Sn2HfZrO6 (P4/mmm) / vdW-DF-cx (remark: doubtful: it includes the strain energy of another functional's geometry) / ΔHf -2.62 eV per atom
L12 LaSn3 (Pm-3m) / MACE-MPA-0 (machine-learned potential) / ΔHf -0.59 eV per atom [experiment: formation enthalpy = -60.25 kcal/mol (AuCu3 type, 298 K, DTA)]
GaAl5Sb6 (P3m1) / DFT (PBEsol) / ΔHf -0.11 eV per atom
Mn2Co2PdNi3 (Pmm2) / DFT (PBEsol) / ΔHf -0.01 eV per atom
TiMoSi2 (Pmm2) / DFT (LDA) / ΔHf -0.46 eV per atom
KLiTa2O6 (Cmmm) / TPSS (remark: doubtful: it includes the strain energy of another functional's geometry) / ΔHf -2.61 eV per atom
Sn2Pb5Si (P3m1) / DFT (PBE) / ΔHf 0.29 eV per atom
Mn2Co3Au3 (P-4m2) / MACE-MPA-0 (machine-learned potential) / ΔHf 0.08 eV per atom
Cu2O (Cmcm) / DFT (PBE) / ΔHf -0.30 eV per atom [experiment: Cu2O (Pn-3m): formation enthalpy = -167.4 kJ/mol (298 K)]
TaTiRu3Co3 (P4mm) / DFT (PBEsol) / ΔHf -0.21 eV per atom
coloradoite (HgTe) / DFT (PBE) / ΔHf -0.20 eV per atom [experiment: formation enthalpy = -7.6 kcal/mol, or -0.165 eV/atom (298 K)]
2H-SiC (P63mc), started as wurtzite / DFT (LDA) / ΔHf -0.26 eV per atom [experiment: SiC (3C, F-43m): formation enthalpy = -62.7 kJ/mol, or -0.325 eV/atom (298 K)]
EuIn2Al2 (Imm2) / LAK / ΔHf -0.24 eV per atom
In2PAs (Pmn21) / DFT (PBEsol) / ΔHf -0.19 eV per atom
Li2Mn3GaO8 (P2/c) / PBE+U / ΔHf -2.12 eV per atom
Ca2HgH6 (I4/mmm) / AM05 (remark: doubtful: it includes the strain energy of another functional's geometry) / ΔHf -0.17 eV per atom